the Al(CH3)2 + ScI3 → Al(CH3)2I + ScI2 reaction with all species adsorbed on Al/Sc-terminated Al3Sc(111) was studied in rev-vdW-DF2 (remark: the saddle is only one stage's, and another may be higher; the barrier may be too low, as DFT didn't follow the whole path; DFT didn't follow the whole path), where its length of the breaking Sc-I bond in the transition state equals 3.78 angstrom, its d(Al–I) at the transition state for the incipient bond equals 2.75 angstrom, its magnitude of the imaginary frequency at the transition state in the rigid-slab approximation equals 28 1/cm, its total net Bader charge of the adsorbed species in the TS geometry equals -0.45 e and its ZPE correction to the forward barrier equals 0.01 eV.